Y2BiO4I (space group P4/mmm) by r²SCAN -> magnetization M 0.0 Bohr magnetons per atom
La₂TbAl₆ (space group C2/m) by r²SCAN (remark: 4f moments left out) -> magnetization M 0.0 Bohr magnetons per atom
Na₂Ta₃Se₆ (space group P6̄2m) by PBE -> magnetization M 0.0 Bohr magnetons per atom
Cu₂SiSe₃ (space group Cc) by r²SCAN -> magnetization M 0.0 Bohr magnetons per atom